Calculated properties

According to DFT-r2SCAN, FeGaRuTa (F-43m) has a highest polar LO phonon frequency of 286 1/cm. At the DFT-r2SCAN level, Nb3O7F (Cm) shows a highest polar LO phonon frequency of 990 1/cm. According to DFT-r2SCAN, Ca4SbAsO (I4mm) has a highest polar LO phonon frequency of 422 1/cm. According to r2SCAN+U and HSE06, Cr2(SO4)3 (chromium(III) sulphate) (R-3) has a highest polar LO phonon frequency of 1297 1/cm. According to r2SCAN and HSE06, Ag2Cu(NO3)4 (P-1) has a highest polar LO phonon frequency of 1535 1/cm. According to r2SCAN and r2SCAN+rVV10, SeTe2Zn3 (Cc) has a highest polar LO phonon frequency of 229 1/cm. At the r2SCAN+U and HSE06 level, Al9B2CrO18 (P1) shows a highest polar LO phonon frequency of 1433 1/cm. At the DFT-r2SCAN level, NaCdPO4 (sodium cadmium phosphate) (Pnma) shows a highest polar LO phonon frequency of 1131 1/cm.